Simulation summary

rev-vdW-DF2 run on TaWSe2Te2 in P3m1, +2% biaxial strain in the (0001) plane finished: near-Fermi-level density of states (DOS, window half-width ≈ 0.2 eV) = 0.519 states/eV per atom, E(ε) − E(0) = 9.308 meV/atom, ⟨σ_∥⟩ (tension positive) = 3.161 GPa
rigid-ion Morse (force field) run on MgZn3O4 in P3m1, +0.8% biaxial strain in the (0001) plane finished: volume = 11.8 A^3/atom
PBE+U run on Ni2AlO4 in Fd-3m finished: max. atomic spin moment m_s = 1.640 μB
LDA run on TiFe5Co6 in P2/m finished: volume = 10.8 A^3/atom
r2SCAN run on CuFeMn2O6 in R3 (remark: doubtful: it includes the strain energy of another functional's geometry) finished: E_f = -1.70 eV atom⁻¹
PET-OMat-S (machine-learned potential) run on InBAs2 in P3m1 finished: E_f = 0.26 eV atom⁻¹
PBE run on Al2NP in P3m1, +1.5% biaxial strain in the (0001) plane finished: volume = 15.7 A^3/atom
r2SCAN run on aluminium nitride (AlN) in P-6m2 finished: lowest Γ-point phonon frequency excluding acoustic modes (imaginary reported as negative) = 299.7 cm⁻¹, average electronic part of the relative permittivity = 5.493, direction-averaged n(0) = 2.344, n_e − n_o = 0.087; vs experiment: AlN (P63mc): electronic permittivity = 4.6, refractive index = 2.1
PET-OMAD-S (machine-learned potential) run on In4PAs2Sb in Cm finished: E_f = -0.15 eV atom⁻¹
PBE+D2 run on CaCo2P2 in I4/mmm finished: calculated band gap = 0.00 eV
PBE run on GdLaBr6, 2D sheet finished: max. atomic spin moment m_s = 6.767 μB
PBE+D3 run on indium(II) telluride (InTe) in Fm-3m, at 3 GPa finished: near-Fermi-level density of states (DOS, window half-width ≈ 0.2 eV) = 0.440 states/eV per atom
WC run on GaPb3 in Fm-3m (remark: doubtful) finished: near-Fermi-level density of states (DOS, window half-width ≈ 0.2 eV) = 0.637 states/eV per atom, mean carrier speed at the Fermi energy = 9.445 10⁵ m/s
PET-MAD-S 1.6 (machine-learned potential) run on Sc4GaN5 in R3m finished: volume = 13.8 A^3/atom
B3PW91 run on Ge3Si in P3m1, -2.25% biaxial strain in the (0001) plane, other dimensions held finished: calculated band gap = 1.13 eV
PET-MAD-S 1.6 (machine-learned potential) run on tungsten(VI) sulfide (WS3) in P-42_1m (remark: doubtful) finished: E_f = -0.31 eV atom⁻¹
MACE-MPA-0 (machine-learned potential) run on ScIn2GaO6 in P-6m2 finished: E_f = -2.27 eV atom⁻¹
PBEsol run on AuSbSn2 in P-3m1 finished: E_f = -0.07 eV atom⁻¹
MACE-MPA-0+D3(BJ) (machine-learned potential) run on BiSbSTe2, 2D sheet, +3% biaxial strain in its plane finished: E(ε) − E(0) = 10.85 meV/atom, mean in-plane 2D stress (positive = tensile) = 1.806 N/m
PBEsol run on NbMn2Al in Fm-3m, +1% biaxial strain in the (001) plane finished: net magnetic moment μ = 0.50 μB/atom
PBEsol run on manganese silicon nitride (MnSiN2) in Cm finished: shortest Si nearest-neighbour distance = 1.706 Å, maximum first-shell bond length around silicon = 1.763 Å
RPBE+D3 run on KLiH2S2 in P-4m2 finished: volume = 20.5 A^3/atom
MACE-MPA-0 (machine-learned potential) run on Au4MnO4 in I-42m, -1.5% uniaxial strain along [001] finished: E(ε) − E(0) = 0.427 meV/atom, uniaxial stress (tension positive) = -0.592 GPa
PBE+U run on Cs2KCoO3 in P21/c finished: net magnetic moment μ = 0.00 μB/atom